Calculated properties

Calculations on Th2N2ClF (space group R-3m) with r2SCAN+rVV10 yield a bulk modulus of 69 GPa.

With r2SCAN+rVV10, we obtain for BaPbTeSe (space group P4mm) a bulk modulus of 34 GPa.

Calculations on Ca2NiCu2 (space group Immm) with DFT (r2SCAN) yield a bulk modulus of 61 GPa.

Calculations on Sc3AsTe2 (space group C2/m) with DFT (r2SCAN) yield a bulk modulus of 72 GPa.